DFT results

Within RPBE on rescaled rev-vdW-DF2 geometries, substitutional W (Si site, 1.4 Å deep) in Si-terminated RhSi(011) (MnP prototype) (lattice constants ordered b < a < c) (remark: the same calculation in rev-vdW-DF2 missed its lab check on pure metals; a whole plane shifted sideways, so it may depend on the slab's size; reference state: a whole plane shifted sideways, so it may depend on the slab's size) is found to have a segregation energy ΔE_seg referenced to a like site 4.2 Å beneath the surface (negative values favour this site) of -0.16 eV.
Within PBEsol on rescaled r2SCAN geometries (VASP), Ga-site As at the (111) ISF in GaAs (space group F4̄3m) (in the q = 0 charge state) (remark: not checked against measurements) is found to have an E_seg at the site nearest the fault plane, negative for binding of -0.177 eV.
Ru substituting for Ni at the (112) antiphase boundary in NiAl (space group Pm3̄m) (R = 1/2[111̄]) was studied in PBEsol on r2SCAN geometries (remark: not checked against measurements), where its E_seg at the site nearest the fault plane, negative for binding equals 0.080 eV and its ΔE_seg (most favorable site near the fault, negative = segregation favored) equals -0.075 eV.
Within r2SCAN (VASP), N_Ge at the (111) CTB in Ge (space group Fd3̄m) (in the q = +1 charge state) (remark: not checked against measurements) is found to have an E_seg at the site nearest the fault plane, negative for binding of -0.017 eV and a ΔE_seg (most favorable site near the fault, negative = segregation favored) of -0.033 eV.
Within PBEsol on r2SCAN geometries, substitutional Ag on the Cu site at the maximum of the generalized stacking fault energy (GSFE) curve for 1/6[112̄] slip on the (111) plane in Cu (space group Fm3̄m) (remark: not checked against measurements) is found to have an E_seg at the site nearest the fault plane, negative for binding of -0.068 eV.
Ge solute atom at an N lattice site near the I2 SF on (0001) of AlN (space group P6₃mc) (in the q = -1 charge state) was studied in HSE06 on r2SCAN geometries (remark: not checked against measurements), where its dopant segregation energy at the site closest to the fault plane, taken from the side of the polar fault with the lower dopant energy, negative values meaning segregation is favored equals -0.040 eV and its dopant segregation energy at the most favorable site near the fault, taken from the side of the polar fault with the lower dopant energy, negative values meaning segregation is favored equals -0.185 eV.
Substitutional Zn on the Ag site at the maximum of the generalized stacking fault energy (GSFE) curve for 1/6[112̄] slip on the (111) plane in Ag (space group Fm3̄m) was studied in RPBE on r2SCAN geometries (remark: not checked against measurements), where its E_seg at the site nearest the fault plane, negative for binding equals -0.007 eV.
Carbon occupying the silicon site at a triple Shockley fault with (5,3) stacking on the (0001) plane of SiC (space group P6₃mc) (polytype 4H, Zhdanov numbers along the outward normal of the Si face, net charge 0) was studied in r2SCAN (VASP) (remark: not checked against measurements), where its E_seg (site nearest the SF plane vs. bulk k site, negative = bound) equals 0.016 eV and its E_seg at the lowest-energy site near the fault (referenced to the cubic site in the bulk, negative means bound) equals -0.009 eV.
Substitutional Pb on the Pt site at the maximum of the generalized stacking fault energy (GSFE) curve for 1/6[112̄] slip on the (111) plane in Pt (space group Fm3̄m) was studied in RPBE on r2SCAN geometries (remark: not checked against measurements), where its E_seg at the site nearest the fault plane, negative for binding equals -0.247 eV.
The W monovacancy at the (110) SF in WSi₂ (space group I4/mmm) (R = 1/4[11̄1]) was studied in RPBE on r2SCAN geometries (remark: not checked against measurements), where its E_seg at the site nearest the fault plane, negative for binding equals 0.066 eV and its ΔE_seg (most favorable site near the fault, negative = segregation favored) equals -0.385 eV.
the CoSi(100) slab with one Mo atom substituted at the Co site 0.1 Å below its Co/Si-terminated surface was studied in r2SCAN+rVV10 on rescaled rev-vdW-DF2 geometries (remark: the same calculation in rev-vdW-DF2 missed its lab check on pure metals; the slab may have a lower magnetic state), where its segregation energy ΔE_seg referenced to a like site 4.3 Å beneath the surface (negative values favour this site) equals -0.92 eV.
Within HSE06 on r2SCAN geometries, As on O's site at the I1 stacking fault on (0001) in ZnO (space group P63mc) (charge -1) (remark: not checked against measurements) is found to have a dopant segregation energy at the site closest to the fault plane, taken from the side of the polar fault with the lower dopant energy, negative values meaning segregation is favored of -0.068 eV.
Within r²SCAN, Zn-site Be at the (111) ISF in ZnTe (space group F4̄3m) (in the q = 0 charge state) (remark: not checked against measurements) is found to have an E_seg at the site nearest the fault plane, negative for binding of 0.015 eV, a ΔE_seg (most favorable site near the fault, negative = segregation favored) of 0.000 eV and a Δγ per 1% of sites (dilute random solution estimate) of 0.0 mJ/m².
Sb_As at the (111) CTB in InAs (space group F4̄3m) (twinned by rotation, not reflection, net charge 0) was studied in HSE06 on r2SCAN geometries (remark: not checked against measurements), where its E_seg at the site nearest the fault plane, negative for binding equals -0.003 eV.
Within RPBE on r2SCAN geometries, substitutional Ge on the Ru site at the maximum of the generalized stacking fault energy (GSFE) curve for 1/3[1̄21̄0] slip on the (101̄0) plane in Ru (space group P6₃/mmc) (remark: not checked against measurements) is found to have an E_seg at the site nearest the fault plane, negative for binding of -0.432 eV and a ΔE_seg (most favorable site near the fault, negative = segregation favored) of -0.676 eV.
Substitutional Ag on the Nb site at the maximum of the generalized stacking fault energy (GSFE) curve for 1/2[11̄1] slip on the (110) plane in Nb (space group Im3̄m) was studied in RPBE on r2SCAN geometries (remark: not checked against measurements), where its E_seg at the site nearest the fault plane, negative for binding equals 0.081 eV and its ΔE_seg (most favorable site near the fault, negative = segregation favored) equals 0.071 eV.
S on P's site at the intrinsic stacking fault on (111) in AlP (space group F-43m) (charge +1) was studied in PBEsol on rescaled r2SCAN geometries (VASP) (remark: not checked against measurements; uncertain by about 0.005 eV from the potential step across the fault), where its dopant segregation energy at the site closest to the fault plane, taken from the side of the polar fault with the lower dopant energy, negative values meaning segregation is favored equals 0.046 eV and its dopant segregation energy at the most favorable site near the fault, taken from the side of the polar fault with the lower dopant energy, negative values meaning segregation is favored equals 0.001 eV.
Within HSE06 on r2SCAN geometries, lithium interstitial at the I2 intrinsic stacking fault on the (0001) plane in GaN (space group P6₃mc) (in the q = +1 charge state) (remark: not checked against measurements) is found to have a minimum segregation energy over sites in the planar fault, for the side of the polar fault on which the defect has the lower energy, negative if bound to the fault of -0.278 eV.
Within r2SCAN (VASP), P-site Se at the (111) ISF in GaP (space group F4̄3m) (in the q = +1 charge state) (remark: not checked against measurements; uncertain by about 0.005 eV from the potential step across the fault) is found to have a dopant segregation energy at the site closest to the fault plane, taken from the side of the polar fault with the lower dopant energy, negative values meaning segregation is favored of -0.025 eV.
Within r²SCAN, substitutional Ir on the Mo site at the maximum of the generalized stacking fault energy (GSFE) curve for 1/2[11̄1] slip on the (110) plane in Mo (space group Im3̄m) (remark: not checked against measurements) is found to have an E_seg at the site nearest the fault plane, negative for binding of -0.780 eV and a Δγ per 1% of sites (dilute random solution estimate) of -47.5 mJ/m².
Within rev-vdW-DF2, Sn substituting for one Ir atom at a depth of 0.6 Å in Si-terminated IrSi(011) (lattice constants ordered b < a < c, tin displaced from the site upon relaxation) (remark: this method missed its lab check on pure metals; metastable, as the impurity lies lower away from the site; reference state: a whole plane shifted sideways, so it may depend on the slab's size; reference state: metastable, as a structure with a displaced host atom lies lower) is found to have a segregation energy ΔE_seg referenced to a like site 3.5 Å beneath the surface (negative values favour this site) of -1.90 eV.
Al-site Cr at the (110) generalized stacking fault, at the energy maximum along the [001] slip path, in RuAl (space group Pm3̄m) was studied in r²SCAN (remark: not checked against measurements; the reference site may not be converged; the guest's magnetic state differs between sites; this method probably overstates the magnetism; the straight path's top, though a path that relaxes sideways is lower), where its E_seg at the site nearest the fault plane, negative for binding equals 0.490 eV and its ΔE_seg (most favorable site near the fault, negative = segregation favored) equals 0.018 eV.
Cr on Al's site at the antiphase boundary on (111) in Al3Sc (space group Pm-3m) (with a shift of 1/2[1-10]) was studied in PBEsol on r2SCAN geometries (remark: not checked against measurements; this method finds another magnetic state), where its E_seg at the site nearest the fault plane, negative for binding equals 0.038 eV and its ΔE_seg (most favorable site near the fault, negative = segregation favored) equals -0.507 eV.
Te on Hf's site at the I2 stacking fault on (0001) in Hf (space group P63/mmc) was studied in RPBE on r2SCAN geometries (remark: not checked against measurements), where its E_seg at the site nearest the fault plane, negative for binding equals -0.555 eV.